vdW-DF-cx predicts that a substitutional Sn impurity at the Si site in NiSiP2 (P3m1) (25% Sn-doped) has a density of states within about 0.4 eV of the Fermi level of 0.379 states/eV per atom. HSE06 gives ZnPdRhMg (F-43m) a density of states within about 0.4 eV of the Fermi level of 0.209 states/eV per atom. r2SCAN gives a substitutional Ga impurity at the Ge site (site 1 of 3) in ordered Ge1.5Si1.5C2 (Imm2) (1 out of 15) a density of states within about 0.4 eV of the Fermi level of 0.109 states/eV per atom. r2SCAN predicts that a substitutional Ti impurity at the Zr site in Ru7Zr4Si6 (Im-3m) (1 out of 8) has a density of states within about 0.4 eV of the Fermi level of 0.601 states/eV per atom. r2SCAN+SOC gives a substitutional Cu impurity at the Ni site in NiRuSc2 (P4/mmm) (1 out of 8) a density of states within about 0.4 eV of the Fermi level of 0.431 states/eV per atom. r2SCAN gives Heusler AlFe2Mn (Fm-3m) (remark: not the ground state) a density of states within about 0.4 eV of the Fermi level of 0.973 states/eV per atom, a spin polarisation near the Fermi level of -46.64 % and a largest spin moment on one atom of 2.746 μB. r2SCAN gives a substitutional W impurity at the Mo site in MoNbZr (Imma) (12.5% W-doped) a density of states within about 0.4 eV of the Fermi level of 1.060 states/eV per atom. OFR2 gives a neutral Al-on-Au antisite (next to 4 Al and 8 Pd) in Pd4Au3Al (I4/mmm) (32-atom cell) a density of states within about 0.4 eV of the Fermi level of 0.294 states/eV per atom.